Calculations on the Ru(acac)2(CO)₂* → Ru(acac)(CO)₂* + acac* step on Ru(101̄5) with 4.1 CH₃ per 100 Å² preadsorbed (1.69 nm² cell, acac: acetylacetonate) with harmonic transition-state theory on rev-vdW-DF2 (remark: this method missed its lab check on clean surfaces' barriers; DFT didn't follow the whole path; may be too fast, as any rise to the separated fragments isn't counted) yield a lg(k_fwd/s⁻¹) at 200 °C of 5.3, a lg(k_fwd/s⁻¹) at 300 °C of 6.5 and a lg(k_fwd/s⁻¹) at 400 °C of 7.3.
Calculations on the reaction Mo((CH3)3CN)2* → Mo((CH3)3CN)* + (CH3)3CN* on Mo/Si-terminated tetragonal MoSi2(110) with harmonic transition-state theory on rev-vdW-DF2 (remark: this method missed its lab check on barriers) yield a lg(k_fwd/s⁻¹) at 200 °C of -1.0, a lg(k_fwd/s⁻¹) at 300 °C of 1.4, a lg(k_fwd/s⁻¹) at 400 °C of 3.1 and a log10 of the reverse rate constant in s⁻¹ at 300 °C, per site at unit coverages of 4.9.
Calculations on the elementary step CHOH* → CH* + OH* over Si/Ti-terminated C54-TiSi₂(131) with lattice axes ordered a < b < c with harmonic transition-state theory on r2SCAN+rVV10//rev-vdW-DF2 (remark: the same calculation in rev-vdW-DF2 missed its lab check on barriers) yield a lg(k_fwd/s⁻¹) at 200 °C of 10.9, a lg(k_fwd/s⁻¹) at 300 °C of 11.3, a lg(k_fwd/s⁻¹) at 400 °C of 11.6 and a log10 of the reverse rate constant in s⁻¹ at 300 °C, per site at unit coverages of -6.3.
Calculations on the reaction Ir(acac)3* → Ir(acac)2* + acac* on Ir(211) precovered with 4.4 Al per nm² (1.82 nm² cell, acac: acetylacetonate) with harmonic transition-state theory on RPBE//rev-vdW-DF2 (remark: DFT didn't follow the whole path; may be too fast, as any rise to the separated fragments isn't counted; the reactant is unbound in this method, so this means little) yield a lg(k_fwd/s⁻¹) at 200 °C of 13.0, a lg(k_fwd/s⁻¹) at 300 °C of 13.1 and a lg(k_fwd/s⁻¹) at 400 °C of 13.1.